* Pt₂Pd₈Sn (#2), neutral tin-on-platinum antisite (SnPt), 33-atom cell: r²SCAN+SOC near-Fermi-level density of states (DOS, window half-width ≈ 0.4 eV) 0.915 states/eV per atom
* CaZnSi (P63/mmc): SCAN+rVV10 near-Fermi-level density of states (DOS, window half-width ≈ 0.4 eV) 0.237 states/eV per atom
* La2Ir3CuAl4 (C222), neutral Cu-on-La antisite, 30-atom cell: HSE06 near-Fermi-level density of states (DOS, window half-width ≈ 0.4 eV) 0.478 states/eV per atom
* Cu₁₄AlSn (#38): WC near-Fermi-level density of states (DOS, window half-width ≈ 0.4 eV) 0.297 states/eV per atom